Calculated properties

| Compound | Symmetry | Method | Remark | E_f [eV/atom] |
|---|---|---|---|---|
| HgSn2S3 | I4/mmm, #139 | DFT-HSE06 | doubtful: it includes the strain energy of another functional's geometry | -0.24 |
| Sr3GeN3 | R-3 | MACE-MPA-0 (machine-learned potential) | - | -0.70 |
| ordered CsRbTe0.5Se0.5 | Imma, #74 | DFT-PBEsol | - | -1.03 |
| Ni2PtCo3Fe2 | Cmmm, #65 | AM05 | doubtful: it includes the strain energy of another functional's geometry | -0.05 |
| Zr5In3 | Cmmm | mBEEF | doubtful: it includes the strain energy of another functional's geometry | -0.35 |
| ordered Cd0.4Hg0.4Zn0.2Se | Cm, #8 | DFT-HSE06 | - | -0.59 |
| Rh9Sc2La | C2/m, #12 | rVV10 | doubtful: it includes the strain energy of another functional's geometry | -0.47 |
| ZnRuMnV | F-43m, #216 | MACE-MPA-0 (machine-learned potential) | - | -0.14 |